Computed values

At the RPBE on r2SCAN geometries level, silver impurity atoms dissolved in rhenium (P6_3/mmc, no. 194) (remark: the same calculation in r2SCAN missed its lab check on differences between solutes) shows a Q_vac (equilibrium, from the most stable site) of 4.58 eV.
At the transition-state theory on rev-vdW-DF2//r2SCAN+rVV10 level, H2 adsorbed on a full inhibitor layer of ethanol (bound by EtOH + OH* → C2H5O* + H2O; 3.4 per nm²) on a-SiO2 with an OH site density of 4.1 sites/nm² (1.45 nm² periodic slab, gas held at 10 Pa) (remark: r2SCAN+rVV10 missed its lab check on layers' densities and losses; one patch of a glass that a learned potential made; the slab has a lower form) shows a log10 θ_eq of the intact molecule at 250 °C, neglecting reactions of -6.8.
At the rev-vdW-DF2 level, the conversion of adsorbed CH2 and adsorbed oxygen into adsorbed CH and adsorbed OH on Ru(10-15) shows a r(C···H) of the scissile bond in the transition structure of 1.34 Å, a H–O distance in the transition state, forming bond of 1.35 Å, an imaginary frequency of the transition state (magnitude, rigid slab) of 1409 cm^-1, a Q_ads^TS (Bader, net) of -1.13 e and a zero-point energy contribution to the forward activation barrier of -0.13 eV.
At the HSE06 ΔSCF on r2SCAN+rVV10 geometries level, a surface O atom (bonded to 3 Hf, and to Zr of the adsorbate; 1.3 Å below the adsorbate-free surface's top heavy atom) beside reacted Zr(NMe2)4 (split into C6H18N3Zr (on Hf and O) and C2H7N (with H from the slab, with no bond to the surface)) on hydroxylated monoclinic HfO2(-111) surface (2.3 terminal OH/nm², 2.3 bridging OH/nm²) (θ = 0.76 nm⁻²) (remark: its lab check passed, but had no case like this; other products may be lower) shows a BE(O 1s) relative to E_vac of the surface prior to adsorption (single-line experimental calibration) of 535.11 eV and an O 1s binding energy shift relative to the substrate peak of -0.08 eV.